Calculated properties

Task: estimate the GGA-PBE result for AgAl (R$\bar{3}$m, rhombohedral).
Answer: mean atomic volume 17.0 Å^3/atom